Computed values

GaAuCu (No. 40) by r2SCAN meta-GGA => states at the Fermi level 0.27 per eV per atom
MnTi6As2 (No. 189) by r2SCAN meta-GGA => interband ε2 (3 eV) 17, interband ε2 (5 eV) 9.7
C10H18BF3NO3PS (No. 2) by r2SCAN+rVV10 shifted to the HSE06 gap => refractive index at 589 nm (at 23° from a) 1.55, refractive index at 589 nm (at 17° from b) 1.72, refractive index at 589 nm (at 44° from c) 1.75
C14H12Fe2N2O6 (No. 14) by HSE06 hybrid DFT => calculated least direct gap 3.57 eV, calculated band gap with spin-orbit coupling 3.53 eV
InFe2Cl8 (No. 8) by r2SCAN+U+rVV10 => volume 26.3 Å³/atom
TiPdB (Cmcm) by r2SCAN meta-GGA => interband ε2 (0.5 eV) 32, interband ε2 (0.75 eV) 21, interband ε2 (1 eV) 24, interband ε2 (1.25 eV) 22, interband ε2 (1.5 eV) 23, interband ε2 (2 eV) 20
hexagonal Bi2Ge2Te5 (No. 164) by HSE06 hybrid DFT => calculated band gap 0.00 eV
HfSc2P2 (No. 127) by r2SCAN meta-GGA => calculated band gap 0.00 eV